First-principles data

BaMgO<sub>2</sub> (space group No. 152) / DFT (r2SCAN) / polycrystalline shear modulus in the Voigt-Reuss-Hill approximation 42.73 GPa / Hill Young's modulus E<sub>H</sub> 110.0 GPa / elastic modulus C<sub>11</sub> 143.8 GPa / elastic modulus C<sub>12</sub> 64.00 GPa / elastic modulus C<sub>13</sub> 55.57 GPa / elastic modulus C<sub>33</sub> 140.2 GPa
Pd<sub>3</sub>PtGe<sub>2</sub> (space group No. 15), substitutional Si impurity at the Ge site, on 1 of 8 sublattice sites / PET-OMAD-S (machine-learned potential) / energy of substitution -0.59 eV
ZrW<sub>4</sub>Mo<sub>5</sub> (space group No. 123) / DFT (r2SCAN) / a-axis length 3.179 Å / lattice parameter c 16.11 Å / ρ 13.32 g/cm³ / avg. NN distance r<sub>NN</sub> 2.737 Å / shortest interatomic distance d<sub>min</sub> 2.703 Å
TaNi<sub>6</sub>Ga (space group No. 187), neutral interstitial O, 24-atom simulation cell / SOGGA / average DOS within approximately ±0.4 eV of the Fermi level 0.588 states/eV per atom
PdCu<sub>5</sub>Zn<sub>6</sub> (010) surface (space group No. 65), thickness t = 5.7 Å / DFT-PBEsol / WF 4.51 eV
YNi2Sb2 (space group P4/nmm), (100) surface, 8.7 Å film / hybrid DFT (HSE06) / calculated band gap 0.00 eV
La<sub>2</sub>H<sub>5</sub> (space group No. 141), neutral native H interstitial, 28-atom simulation cell / DFT-PBEsol / average DOS within approximately ±0.4 eV of the Fermi level 0.157 states/eV per atom
YBiO<sub>2</sub>I<sub>2</sub> (space group No. 99) / MACE-MPA-0+D3(BJ) (machine-learned potential) / average volume per atom 24.0 Å3/atom
Au<sub>4</sub>InSn<sub>2</sub> (space group No. 55) / hybrid DFT (HSE06) / average DOS within approximately ±0.4 eV of the Fermi level 0.300 states/eV per atom
Y8C4Bi (space group C2/m), (110) surface, 6.9 Å film / DFT-PBEsol / calculated band gap 0.00 eV
LaIr4Zn8 (space group C2/m) / DFT (r2SCAN) / a-axis length 10.25 Å / length of lattice vector b 8.605 Å / lattice parameter c 5.588 Å
Ta<sub>3</sub>C<sub>2</sub>N (space group No. 40) / vdW-DF-C09 (remark: doubtful: it includes the strain energy of another functional's geometry) / enthalpy of formation -0.72 eV atom⁻¹
ordered MgGa<sub>0.5</sub>In<sub>1.5</sub>O<sub>4</sub> (space group No. 160) / RS-DDH / strong-absorption onset (α = 10 μm⁻¹) 5.010 eV / 589 nm reflectivity 8.533 % / index of refraction at 589 nm 1.825 / k (589 nm) 0.000 / index of refraction at 193 nm 2.001 / k (193 nm) 0.366
Hf<sub>3</sub>Ti<sub>2</sub>W<sub>3</sub>C<sub>4</sub> (space group No. 156), neutral W antisite on the Hf site (site 2 of 3), relative to the pure elements, supercell of 48 atoms / SG4 (remark: doubtful: it includes the strain energy of another functional's geometry) / energy of formation 0.42 eV
ZrPt<sub>2</sub>S<sub>2</sub>Se<sub>4</sub> (space group No. 8), nanosheet, 2 layers thick / PET-MAD-S 1.6+D3(BJ) (machine-learned potential) / cleavage energy E<sub>cl</sub> 0.45 J/m2
MgNi<sub>2</sub>P<sub>2</sub> (100) surface (space group No. 139), thickness t = 5.7 Å / PBEsol+DMFT / maximum PM-phase persistent d-shell moment 0.057 μB / largest equal-time local magnetic moment of any d shell 0.959 μB / quasiparticle mass enhancement 1/Z 1.188